Task: estimate the r2SCAN result for a lanthanum-for-niobium substitution (La_Nb) in cubic Nb3Au [Pm-3n, no. 223] (8.33% La-doped).
Answer: length of lattice vector a 5.299 Å, average distance from the impurity site to the 14 nearest atoms 3.163 Å and relative variation of the volume per atom 4.852 %

Task: estimate the PBEsol result for cubic BeHg3Te4 [P-43m, no. 215].
Answer: length of lattice vector a 6.275 Å, mass density 7.535 g/cm³, mean distance to the closest neighbouring atom 2.595 Å and mean Te NN distance 2.465 Å

Task: estimate the r2SCAN+rVV10 result for S substituting for Te (3-fold site) in SnSb2Te4 [R-3m] (1 in 16).
Answer: length of lattice vector a 4.308 Å, c-axis length 41.96 Å, average distance from the impurity site to the 3 nearest atoms 2.696 Å and relative variation of the volume per atom -1.455 %

Task: estimate the r2SCAN result for monoclinic CaAg6In6 [C2/m, no. 12].
Answer: length of lattice vector a 11.38 Å, b 9.663 Å and c-axis length 5.789 Å

Task: estimate the r2SCAN result for a fluorine-for-oxygen substitution (F_O) in rutile ruthenium dioxide (site fraction 1/16).
Answer: length of lattice vector a 4.497 Å, c-axis length 3.124 Å, average distance from the impurity site to the 3 nearest atoms 2.090 Å and relative variation of the volume per atom 1.007 %

Task: estimate the r2SCAN result for monoclinic BaVAs2O8 [C2/m, no. 12].
Answer: length of lattice vector a 8.209 Å, b 5.432 Å, c-axis length 7.785 Å, mass density 4.477 g/cm³, mean distance to the closest neighbouring atom 1.788 Å and conventional unit cell angle β 95.08 °

Task: estimate the r2SCAN result for Ag substituting for Mo in wolframite-type MgMoO4 [P2/c] (1 in 4).
Answer: length of lattice vector a 4.660 Å, b 5.659 Å, c-axis length 4.985 Å, average distance from the impurity site to the 4 nearest atoms 1.982 Å and relative variation of the volume per atom 0.679 %

Task: estimate the r2SCAN result for an aluminum-for-indium substitution (Al_In) in trigonal Mg6RhIn2 [P31m, no. 157] (site fraction 1/12).
Answer: length of lattice vector a 8.107 Å, c-axis length 3.252 Å, average distance from the impurity site to the 11 nearest atoms 3.051 Å and relative variation of the volume per atom -0.629 %

Task: estimate the r2SCAN result for Mg4Rh2IrAu [C2/m].
Answer: length of lattice vector a 7.627 Å, b 4.421 Å, c-axis length 7.614 Å, mass density 9.481 g/cm³, mean distance to the closest neighbouring atom 2.659 Å and average bond length from Rh to its 8 closest atoms 2.701 Å

Task: estimate the r2SCAN result for a bismuth-for-germanium substitution (Bi_Ge) in hexagonal dinickel germanide (Ni2Ge) [P6_3/mmc, no. 194] (site fraction 1/12).
Answer: length of lattice vector a 4.016 Å, c-axis length 5.074 Å, average distance from the impurity site to the 11 nearest atoms 2.630 Å and relative variation of the volume per atom 2.641 %

Q: What does PBEsol give for a lead-for-thallium substitution (Pb_Tl) (site 2 of 2) in rhombohedral YTl2InBr6 [R3, no. 146] (site fraction 1/6)?
A: The length of lattice vector a is 8.115 Å, the c-axis length is 18.65 Å, the average distance from the impurity site to the 6 nearest atoms is 3.141 Å and the relative variation of the volume per atom is -4.141 %.

Q: What does r2SCAN give for a titanium-for-scandium substitution (Ti_Sc) in tetragonal ScPtAu [I4mm, no. 107] (20% Ti-doped)?
A: The length of lattice vector a is 3.453 Å, the c-axis length is 8.742 Å, the average distance from the impurity site to the 10 nearest atoms is 2.798 Å and the relative variation of the volume per atom is -1.729 %.